DFT results

optB88-vdW//rev-vdW-DF2 run on reaction Ti(CH3CH(CH3)O)4* → Ti(CH3CH(CH3)O)3* + CH3CH(CH3)O* on Si-terminated C54-TiSi2(111) (remark: this method puts whole depositions too far uphill) finished: reaction energy (each species adsorbed separately) = -0.05 eV
RPBE//rev-vdW-DF2 run on the reaction MoOCl3* → MoOCl2* + Cl* on Mo/Si-terminated tetragonal MoSi2(110) finished: activation barrier from the adsorbed reactant = 0.29 eV, energy of the transition state relative to the gas-phase reactant = -2.44 eV
rev-vdW-DF2 run on bare Au(111) substrate, ordered monolayer of the thiol C11H24S (R-SH → RS* + ½ H2, R = undecyl), coverage 5.49 molecules nm⁻², 2 per surface cell (remark: this kind of calculation missed its lab check; without the metal adatoms that real thiolates bind; such tilts were far too large; without the herringbone reconstruction) finished: mean tilt of the tails from the surface normal = 26 degrees
rev-vdW-DF2//r²SCAN+rVV10 run on clean platinum (111) surface, bis(cyclopentadienyl)dimethylhafnium adsorbed, simulation cell cross-section 1.07 nm² (remark: this method missed its lab check on desorption; a lower, reacted state exists; its electronic state is in doubt) finished: molecular adsorption energy (negative if bound) = -1.64 eV
PBEsol ΔSCF on r²SCAN+rVV10 geometries run on α-cristobalite SiO2(101) with 4.9 single silanols per nm², Cl atom (in BClHO; bonded to B) of the adsorbed product of the step O-BCl2* + H2O → O-BCl(OH)* + HCl (earlier: BCl3 binds at O-H and loses Cl as HCl), coverage 0.61 per nm² (remark: not checked against measurements; the product may have lower forms) finished: core-level Cl 2p3/2 binding-energy shift (relative to Cl bonded to B in gaseous BCl3) = -1.12 eV
r²SCAN+rVV10 run on NH2/NH-terminated β-Si3N4(0001) (6.0 NH2 nm⁻², 6.0 NH nm⁻²), band of the Si-N stretch of NH2 bonded to Si (mixed with the motion of the slab's own bonds; one mode per cell) at the reacting site after the step N-H* + SiMe3(NMe2) → N-SiMe2(NMe2)* + CH4, supercell cross-section 1.5 nm² (remark: the product may have lower forms) finished: mean length of the stretching bonds = 1.717 Å, Cartesian force constant between the bond's two atoms (along the bond) = 21.4 eV/Å², share of the named motion in the band = 50 %
DFT-HSE06 run on hexagonal La2O3 (P-3m1), vacancy of O next to a vacancy of O, charge +1, spin 1/2, on the O site with 6 La at a mean 2.73 Å and the O site with 4 La at a mean 2.39 Å, about Cs symmetry, nucleus: O with 6 La at 2.55 to 2.80 Å, 6.18 Å from the atom with the most spin, mean of 2 alike finished: net p spin on the atom (in its PAW sphere) = 0.003 electrons
rev-vdW-DF2 run on NO overlayer on Mo(111), cell cross-section 1.2 nm^2 finished: work function (0.8 per nm²) = 4.46 eV, mean Bader charge per adsorbate (0.8 per nm²) = -1.40 e, work function (3.3 per nm²) = 4.88 eV, mean Bader charge per adsorbate (3.3 per nm²) = -1.38 e, work function (7.5 per nm²) = 5.56 eV, mean Bader charge per adsorbate (7.5 per nm²) = -1.26 e
HSE06 on r²SCAN geometries run on amorphous InGaZnO4 quenched at 270 K/ps, O atom (bonded to 2 In and 1 Zn; 3.49 Å from the defect) at an O vacancy (charge +2; the missing O was bonded to 1 In, 1 Ga and 2 Zn; nearest metals In at 2.4 Å, Zn at 2.4 Å, Ga at 2.6 Å, Zn at 3.0 Å and Zn at 3.2 Å) (remark: such values missed their lab check; a learned potential made the glass) finished: quadrupole coupling C_Q of ¹⁷O = 6.15 MHz
r²SCAN+rVV10 run on clean tungsten (110) surface, reaction Mo(NtBu)2(NMe2)2 → Mo(NtBu)2(NMe2)* + NMe2* (Mo(NtBu)2(NMe2)2 = bis(tert-butylimido)bis(dimethylamido)molybdenum) at a full inhibitor layer of acetylacetone (enol) (bound by Hacac → C5H7O2* + ½ H2; 2.7 per nm²), simulation cell cross-section 1.48 nm² (remark: not checked against measurements; from a constrained structure, not a true saddle) finished: transition-state energy (relative to the separated reactants) = 3.39 eV, activation barrier (from the adsorbed state) = 4.28 eV, shift of the transition-state energy by the inhibitor (inhibited less uninhibited surface, each at its best site) = 8.83 eV
optB88-vdW//rev-vdW-DF2 run on reaction CH3NH2* → CH3NH* + H* on Si-terminated ZrSi2(021) (axes c < a < b) (remark: not checked against measurements) finished: reaction energy (each species adsorbed separately) = -1.09 eV
r²SCAN+rVV10 run on β-ZrF4 (100) surface, reaction Zr(HCOO)2* + 2 F* → Zr vacancy + ZrF2(HCOO)2(g) at a top Zr atom (originally bonded to 6 F), 1.54 nm^2 surface supercell (remark: not checked against measurements) finished: desorption energy of the etch product = 4.43 eV